Computed values

Ba2RuNbO6 (P4/mmm), P4/mmm order with 33% unlike pairs; DFT-PBEsol; volume 13 Å³/atom
PdAg₂Se (Cmcm, #63), -1.5% biaxial strain parallel to (001); DFT-r2SCAN; density of states within about 0.2 eV of the Fermi level 0.118 states/eV per atom; energy relative to the unstrained cell 2.848 meV/atom; mean in-plane stress, positive in tension -1.645 GPa
Sn₂NbVO₈F₂ (Cm, #8); DFT-r2SCAN; volume 16 Å³/atom
TiMnTe₄ (C2/m, #12), -1.6% biaxial strain parallel to (100); rev-vdW-DF2; density of states within about 0.2 eV of the Fermi level 0.628 states/eV per atom; spin polarisation near the Fermi level -9.50 %; largest spin moment on one atom 2.772 μB; energy relative to the unstrained cell 2.092 meV/atom; mean in-plane stress, positive in tension -0.916 GPa